Calculated properties

Crystal & Symmetry & Case & Theory & Remark & Result \\
\hline
ordered Rb0.5K1.5In2PbSn & I4mm & - & r2SCAN meta-GGA & - & density 5.215 g/cm³; mean distance to the nearest neighbour 3.250 Å; lattice constant a 6.940 Å; lattice constant c 17.37 Å; mean distance from Rb to its 9 nearest neighbours 3.773 Å; mean distance from K to its 9 nearest neighbours 3.741 Å \\
Ru$_2$PtAl$_3$ & No. 123 & - & r2SCAN meta-GGA & - & density of states within about 0.2 eV of the Fermi level 0.406 states/eV per atom; Drude plasma energy (mean over directions) 5.603 eV; Drude plasma energy (in the basal plane) 6.108 eV; Drude plasma energy (along c) 4.423 eV; resistivity times mean free path, ρλ (mean over directions) 11.71 10⁻¹⁶ Ω m²; resistivity times mean free path, ρλ (in the basal plane) 9.418 10⁻¹⁶ Ω m² \\
GdYIr3Ga & R3m & at 8 GPa & PBEsol+U & - & density of states within about 0.2 eV of the Fermi level 0.536 states/eV per atom; spin polarisation near the Fermi level 2.55 %; largest spin moment on one atom 6.917 μB \\
BaMg$_5$P$_4$ & No. 164 & under uniaxial strain of +2.25% in the [1-100] direction, other dimensions fixed & HSE06 hybrid DFT & - & computed smallest direct gap 2.207 eV \\
Pb$_6$CdSTe$_6$ & No. 160 & - & r2SCAN-L & doubtful: it includes the strain energy of another functional's geometry & energy of formation -0.5 eV/atom \\
Ba$_3$Ti$_2$O$_6$ & No. 139 & - & MACE-MPA-0 (machine-learned potential) & - & energy of formation -2.9 eV/atom \\
Y$_6$NbO$_{12}$ & No. 148 & - & r2SCAN meta-GGA & - & volume 14 Å³/atom \\
Ca$_2$Ag & No. 140 & - & DFT (PBEsol) & - & bulk modulus 32 GPa \\
Ba$_2$MgCdZn$_2$Se$_6$ & No. 12 & (010) in-plane biaxial strain of -0.8% & HSE06 hybrid DFT & - & computed band gap 2.8 eV \\
MgCdPt2O6 & R3 & on the lattice of MgZnPt2O6 & DFT (PBEsol) & - & lowest optical phonon at the zone centre (negative if imaginary) 111.1 cm⁻¹ \\
Pb$_3$CdS$_2$Se$_2$ & No. 160 & - & DFT-LDA & - & hole mass (harmonic mean over directions) 0.187 m_e \\
ZrTiSi & No. 129 & - & r2SCAN meta-GGA & - & volume 18 Å³/atom \\
Ti$_3$NbPdPt & No. 139 & - & PET-OMAD-S (machine-learned potential) & doubtful: the cell and its end members may not have kept one structure & energy of mixing from Ti3NbPd2 and Ti3NbPt2 in the P4/mmm structure -10.03 meV/atom \\
Nb$_3$Co$_2$Cu & No. 164 & under uniaxial strain of +2% in the [11-20] direction, other dimensions fixed & r2SCAN meta-GGA & without LO-TO splitting & top optical phonon 252 cm-1 \\
B$_3$As$_2$Sb & No. 156 & - & r2SCAN meta-GGA & - & computed smallest direct gap 1.714 eV \\
Hf$_3$InN & No. 221 & at the lattice parameters of Ti$_3$InN & HISS & - & computed band gap 0.0 eV \\
HgCd$_2$ZnTe$_4$ & No. 82 & - & HISS+SOC & - & computed band gap 1.2 eV \\
NaAcSbH & No. 187 & - & HSE06 hybrid DFT & - & lattice constant a 4.844 Å; lattice constant c 4.628 Å; density 6.582 g/cm³; mean distance to the nearest neighbour 2.555 Å; shortest distance from Sb to its first shell of neighbours 2.797 Å; longest distance from Sb to its first shell of neighbours 2.797 Å \\
Sr$_6$S$_5$Se & No. 12 & - & DFT (PBEsol) & doubtful & volume 27 Å³/atom \\
Nb$_2$RuCu & No. 65 & - & r2SCAN meta-GGA & - & volume 15 Å³/atom \\
CaSn$_2$Se$_3$ & No. 164 & - & TASK & - & computed smallest direct gap 1.019 eV \\
ZnAl2SnAs4 & I-42m & - & DFT-LDA & - & volume 24 Å³/atom \\
Ag$_3$PSe$_4$ & No. 215 & - & DFT (PBEsol) & - & volume 24 Å³/atom \\
Cd2HgZnS4 & Pmm2 & - & r2SCAN meta-GGA & - & highest zone-centre vibration of the computed cell 307.6 cm⁻¹ \\